Calculated properties

- Ca3Cd3Sb4 [P-42m], at 6 gigapascals: DFT-PBEsol calculated band gap E_g 0.52 eV
- Li2AuNbO4 [P-6m2]: DFT-PBEsol calculated band gap E_g 0.00 eV
- InGaAl4P6 [C222], -1.5% uniaxial strain along [010]: DFT-PBEsol calculated band gap E_g 1.44 eV
- Ge3C5 [P-43m]: AM05 calculated band gap E_g 1.25 eV